Computed values

r²SCAN run on amorphous InGaZnO4 (cooled at 3 K/ps), O atom (bonded to 3 In and 1 Zn; 3.84 Å from the defect) at interstitial H (charge +1; as a hydroxyl; nearest metals Ga at 2.3 Å, Ga at 2.7 Å, In at 2.8 Å, Zn at 2.9 Å and In at 3.0 Å) (remark: such values missed their lab check; a learned potential made the glass; includes a lasting rearrangement of the glass; the sign means little, as η is near 1) finished: quadrupole coupling C_Q of ¹⁷O = -1.45 MHz, field-gradient asymmetry η = 0.98
rev-vdW-DF2 run on Al(CH₃CH(CH₂)CH₃)2F adsorbed on the Al/Rh-terminated RhAl(110) surface finished: Al-F bond length within the adsorbate = 1.88 Å
r2SCAN+rVV10 run on Cu(111) (clean surface), reaction [C5H7O2]* + Hf(NMe2)4 → NMe2* + [C5H7O2]Hf(NMe2)3* (Hf(NMe2)4 = tetrakis(dimethylamido)hafnium) at a full inhibitor layer of acetylacetone (enol) (bound by Hacac → C5H7O2* + ½ H2; 2.7 per nm²), 1.48 nm² cell (remark: not checked against measurements; an unconfirmed saddle; includes a rearrangement of the surface) finished: activation barrier (from the adsorbed state) = 0.66 eV
HSE06 (partly with r2SCAN force constants) + T-matrix and Boltzmann transport run on wurtzite ZnO [P63mc], Sc on Zn's site, charge +1, no free-carrier scattering, 1e20 defects/cm³, averaged over directions (remark: the same calculation in r2SCAN missed its lab check on dopants that give free carriers; the defect's scattering is probably a little low) finished: lattice thermal conductivity at 200 K = 76.8 W/(m K), lattice thermal conductivity at 400 K = 33.6 W/(m K), lattice thermal conductivity at 600 K = 20.6 W/(m K)
ωB97M-V/SMD//B3LYP-D4 run on third transition state in the aqueous cleavage of the Si-O bond of SiF3-OAs(OH)2 (a cluster model of arsenic-doped oxide) by OH⁻, 3 further explicit waters, etchant at 1 mol/L, associative path; at this point: 3 H transfers finished: Si-O Wiberg bond order (bond to the leaving group) = 0.50, intrinsic atomic orbital charge on the central Si = 1.90 e, intrinsic atomic orbital charge on the leaving O = -0.91 e
scalar-relativistic PBE0 run on isolated Y⁰–Tc⁰ atom pair, lowest electronic state found, relative to the separate atoms (remark: not checked against measurements) finished: interaction energy (1.3 Å apart) = 39.39 eV, interaction energy (1.4 Å apart) = 22.27 eV, interaction energy (1.5 Å apart) = 11.64 eV, interaction energy (1.6 Å apart) = 5.235 eV, interaction energy (1.8 Å apart) = -0.590 eV, interaction energy (2 Å apart) = -2.306 eV
r²SCAN run on amorphous 5:1:6 indium-gallium-zinc oxide, O atom (bonded to 1 In, 1 Ga and 2 Zn; 2.64 Å from the defect) at an O vacancy holding one H (charge -1; as H on metal; the missing O was bonded to 1 In, 1 Ga and 2 Zn; nearest metals Zn at 1.9 Å, Ga at 1.9 Å, In at 2.2 Å, Zn at 2.3 Å and Zn at 3.4 Å) (remark: such values missed their lab check; a learned potential made the glass; it may ionize in a larger cell; metals trap two of the electrons, and in HSE06 such forms are almost never as stable as charge +1) finished: quadrupole coupling C_Q of ¹⁷O = -2.68 MHz, field-gradient asymmetry η = 0.69
transition-state theory on optB88-vdW//r2SCAN+rVV10 run on amorphous Al₂O₃ with 7.2 OH/nm², reaction MoCl5 → MoCl4* + Cl* at a full inhibitor layer of bis(dimethylamino)dimethylsilane (bound by SiMe2(NMe2)2 + H* → SiC4H12N* + C2H7N; 1.8 per nm²), less one molecule per cell,, 1.11 nm² cell, gas at 10 Pa (remark: not checked against measurements; one patch of a glass that a learned potential made; the slab has a lower form; with estimated vibrations) finished: log10 of the rate constant of the reaction from the adsorbed state in s⁻¹ (400 °C) = 4.7